{"formula": "tetragonal Zn2Zr2Mg", "sg": "P4/mbm", "xc": "r²SCAN", "mean net atomic charge of Mg from Bader analysis [e]": 1.35, "mean net atomic charge of Zr from Bader analysis [e]": 1.03, "mean net atomic charge of Zn from Bader analysis [e]": -1.71}
{"formula": "tetragonal AuPdTi2", "sg": "P4/mmm", "xc": "r²SCAN", "mean net atomic charge of Ti from Bader analysis [e]": 1.28, "mean net atomic charge of Pd from Bader analysis [e]": -1.29, "mean net atomic charge of Au from Bader analysis [e]": -1.27}
{"formula": "Y8BiAs3Te4", "sg": "R-3m", "xc": "r2SCAN+rVV10", "mean net atomic charge of Y from Bader analysis [e]": 1.72, "mean net atomic charge of Bi from Bader analysis [e]": -1.77, "mean net atomic charge of As from Bader analysis [e]": -2.03, "mean net atomic charge of Te from Bader analysis [e]": -1.47}
{"formula": "ScZr3Pd12", "sg": "P4/mmm", "xc": "r²SCAN", "mean net atomic charge of Sc from Bader analysis [e]": 1.66, "mean net atomic charge of Zr from Bader analysis [e]": 1.81, "mean net atomic charge of Pd from Bader analysis [e]": -0.59}
{"formula": "cubic RuFeVGe", "sg": "F-43m", "xc": "r²SCAN", "mean net atomic charge of V from Bader analysis [e]": 1.05, "mean net atomic charge of Fe from Bader analysis [e]": 0.01, "mean net atomic charge of Ru from Bader analysis [e]": -0.90, "mean net atomic charge of Ge from Bader analysis [e]": -0.16}
{"formula": "tetragonal AuO", "sg": "I41/a", "xc": "r²SCAN", "mean net atomic charge of Au from Bader analysis [e]": 0.86, "mean net atomic charge of O from Bader analysis [e]": -0.86}
{"formula": "cubic UBi (uranium monobismuthide)", "sg": "Pm-3m", "xc": "r2SCAN+rVV10", "mean net atomic charge of U from Bader analysis [e]": 1.08, "mean net atomic charge of Bi from Bader analysis [e]": -1.08}
{"formula": "Ba3Zn6Si4TeO20", "sg": "C2/m", "xc": "r²SCAN", "mean net atomic charge of Ba from Bader analysis [e]": 1.67, "mean net atomic charge of Zn from Bader analysis [e]": 1.36, "mean net atomic charge of Si from Bader analysis [e]": 3.30, "mean net atomic charge of Te from Bader analysis [e]": 3.44, "mean net atomic charge of O from Bader analysis [e]": -1.49}
{"formula": "Ba3Ca4Ag4", "sg": "Immm", "xc": "r²SCAN", "mean net atomic charge of Ba from Bader analysis [e]": 1.06, "mean net atomic charge of Ca from Bader analysis [e]": 1.14, "mean net atomic charge of Ag from Bader analysis [e]": -1.94}
{"formula": "AgGaTe3", "sg": "C2/c", "xc": "r2SCAN+rVV10", "mean net atomic charge of Ag from Bader analysis [e]": 0.15, "mean net atomic charge of Ga from Bader analysis [e]": 0.66, "mean net atomic charge of Te from Bader analysis [e]": -0.27}
{"formula": "Y3RhIr2Sn3", "sg": "P-62m", "xc": "r²SCAN", "mean net atomic charge of Y from Bader analysis [e]": 1.70, "mean net atomic charge of Rh from Bader analysis [e]": -1.22, "mean net atomic charge of Ir from Bader analysis [e]": -1.86, "mean net atomic charge of Sn from Bader analysis [e]": -0.06}
{"formula": "orthorhombic GaFe3V", "sg": "Cmcm", "xc": "r²SCAN", "mean net atomic charge of V from Bader analysis [e]": 0.86, "mean net atomic charge of Fe from Bader analysis [e]": -0.21, "mean net atomic charge of Ga from Bader analysis [e]": -0.23}